Simulation summary

Formula, Case, Functional, Remark, Result
N on C's site with added H near the interface of nitrided SiO2 on the polar faces of 4H-SiC, "1.4 Å into the 4H-SiC from interface 1, the Si face, (0001), of 4H-SiC against nitrided SiO2", HISS, one site in one model; its depth differs with its charge; the same calculation in HSE06 missed its lab check, thermodynamic transition level ε(+2/0) relative to the 4H-SiC valence band maximum 2.41 eV
interstitial O defect in the near-interface region of an Al₂O₃/4H-SiC(0001) stack, "0.4 Å into the amorphous Al2O3 from interface 2, the C face, (000-1), of 4H-SiC against Al2O3, bonded to 1 C + 2 Si at charge +2, bonded to 1 Al + 1 C at charge -2", TASK, one site in one model; includes a wider rearrangement of the stack; involves a charge that breaks a bond of the interface's own; not converged with the cell's size; the same calculation in HSE06 missed its lab check, thermodynamic transition level ε(0/-2) relative to the 4H-SiC valence band maximum 0.54 eV